## Ru5Al6Ge (Immm)
r2SCAN results
mean interband ε2 from 800 to 2500 nm: 26

## LaMg2AgAu4 (R-3m)
r2SCAN results
mean interband ε2 from 800 to 2500 nm: 39

## orthorhombic Ge4LaPt2Y (Immm)
r2SCAN results
mean interband ε2 from 800 to 2500 nm: 22

## monoclinic Cu2Pd2Pt3 (C2/m)
r2SCAN results
mean interband ε2 from 800 to 2500 nm: 74

## cubic ordered Zr0.125Ti0.875N (Fm-3m)
r2SCAN results
mean interband ε2 from 800 to 2500 nm: 8.1

## hexagonal Mg3Pd2Sc3 (P-62m)
r2SCAN results
mean interband ε2 from 800 to 2500 nm: 51

## tetragonal InIrRhZr (I-4m2)
r2SCAN results
mean interband ε2 from 800 to 2500 nm: 15

## rhombohedral CuNi8Sc3 (R3m)
r2SCAN results
mean interband ε2 from 800 to 2500 nm: 54